DFT results

| Crystal | Space group | Functional | Remark | ΔHf [eV/atom] |
|---|---|---|---|---|
| Sr2PbO4-type cadmium stannate | - | r²SCAN+rVV10 | - | -1.6 |
| Y2Ni4GeAs3 | P-4m2 | DFT-HSE06 | - | -0.9 |
| TaNbW2 | F-43m | optB88-vdW | doubtful: it includes the strain energy of another functional's geometry | -0.1 |
| GaAl3P2Sb2 | Cm | DFT-HSE06 | - | -0.4 |
| TiPdNiAl | F-43m | vdW-DF-cx | doubtful: it includes the strain energy of another functional's geometry | -0.7 |
| SrZn2Sn2 | P21/m | MS0 | doubtful: it includes the strain energy of another functional's geometry | -0.4 |
| NbVCrCo | I4/mmm | PET-OMat-S (machine-learned potential) | - | 0.0 |
| Ti3Se3S2Te | Cm | PET-OMat-S (machine-learned potential) | doubtful: it includes the strain energy of another functional's geometry | -1.1 |
| Si3Ge2Sn | I-4m2 | WC | doubtful: it includes the strain energy of another functional's geometry | 0.1 |
| Ge2TiSiO8 | Pmmm | DFT-r2SCAN | - | -2.5 |
| Hf2Ta2C3 | R3m | DFT-HSE06 | doubtful: it includes the strain energy of another functional's geometry | -0.8 |
| BaMg2Ga6 | Immm | r²SCAN+SOC | doubtful: it includes the strain energy of another functional's geometry | -0.3 |